First-principles data

According to DFT-r2SCAN, beta-zinc pyrovanadate has a STH level depth of 1.73 eV and an E_ST(h⁺) of 0.334 eV.

At the DFT-HSE06 level, PrInO3 (Pnma) shows a cell volume per atom of 14 Å3/atom.

At the DFT-r2SCAN level, the (10-11) surface of LuPt2B (P6222) shows a surface energy per unit area of 1.9 J m⁻².

According to G0W0 from r²SCAN (with r²SCAN's spin-orbit coupling added), Zn3Se2S (Cc) has a calculated smallest direct gap from G0W0 with spin-orbit coupling of 2.86 eV and a calculated ΔE_g (direct minus fundamental, SOC-corrected G0W0) of 0.00 eV.

At the r²SCAN+rVV10 level, Na3AsS4 (sodium thioarsenate) (I-43m) (without spin polarization) shows an E_form of -0.9 eV per atom.

According to DFT-r2SCAN, the (210) surface of cubic trivanadium silicide has a surface energy per unit area of 2.5 J m⁻².

At the the study of adsorption in HSE06 (starting from r²SCAN's structures) level, the (0001) surface of LiNbO2 (lithium niobite) (P63/mmc) (remark: at this coverage) shows a ΔE_ads(OH) at the HSE06 level of -0.22 eV.

At the HSEsol level, Ba2Cu3VS6 (C2/c) shows a calculated minimum direct energy gap of 1.73 eV, a density of 4.64 g/cm^3 and an E_compound − E_competing phases of 24 meV per atom.